Simulation summary

At the r2SCAN+SOC level, Sn substituting for Bi in Ca2BiAs in P4/mmm (1 in 8) shows an energy of substitution of 0.3 eV.
At the r2SCAN meta-GGA level, the (11-20) surface of TaNb2VC2 in P3m1 (7.7 Å film) shows a theoretical E<sub>gap</sub> of 0.0 eV.
At the N12-SX level, a (010)-oriented surface of silver indium telluride (AgInTe<sub>2</sub>) in Pna2<sub>1</sub>, no. 33 (13.6 Å thin film) shows an ionization energy of 5.3 eV.
According to DFT (PBEsol), a neutral Rb monovacancy in rubidium magnesium zinc fluoride (Rb<sub>2</sub>MgZnF<sub>6</sub>) in P4/mmm, no. 123 (30-atom supercell, elemental reference states) has a formation energy E<sub>f</sub> of 6.2 eV.
According to DFT (PBEsol), Mn on the Ti site in titanium cobalt silicide (Ti<sub>2</sub>Co<sub>3</sub>Si) in P6<sub>3</sub>/mmc, no. 194 (on 1 of 12 sublattice sites) has an energy of substitution of 1.1 eV.
According to r2SCAN meta-GGA, intermetallic Ti<sub>3</sub>W<sub>2</sub>Zn in P4/mmm, no. 123 has a density of states N(E) averaged over approximately E<sub>F</sub> ± 0.2 eV of 1.123 states/eV per atom.
According to HSE03, Zn substituting for Co in CoPd3Ni4 in C2/m (1 in 4) (remark: doubtful: the cells may be in different spin or electronic states, so their differences needn't come from the stated change) has a density of states N(E) averaged over approximately E<sub>F</sub> ± 0.4 eV of 0.333 states/eV per atom, a spin polarization around the Fermi energy of -30.52 % and a total magnetic moment per cell of 23.85 Bohr magnetons.
At the SG4 level, calcium lead sulfide (CaPb<sub>4</sub>S<sub>5</sub>) in Immm, no. 71 shows an E<sub>form</sub> of -0.8 eV per atom.
At the r2SCAN+D3(BJ) level, Bi substituting for Sb in CaCu2Sb2O4Se2 in C2/m (1 in 8) shows a density of states N(E) averaged over approximately E<sub>F</sub> ± 0.4 eV of 0.349 states/eV per atom.
According to r2SCAN meta-GGA, a (100)-oriented CoI<sub>2</sub>O<sub>6</sub> surface in P2<sub>1</sub>, no. 4 (10.8 Å thin film) has an ionization energy of 5.4 eV.
At the HSE06 hybrid DFT level, a neutral Y monovacancy in barium yttrium platinum phosphide (BaYPt<sub>2</sub>P<sub>2</sub>) in P-3m1, no. 164 (24-atom supercell, elemental reference states) (remark: doubtful: it includes the strain energy of another functional's geometry) shows a formation energy E<sub>f</sub> of 5.9 eV.
At the WC level, a (010) thin film of Cu<sub>2</sub>SiS<sub>3</sub> (approximately 11 Å thick, indexed in the ordered unit cell, with Te on the outermost S sites) shows a WF of 3.6 eV.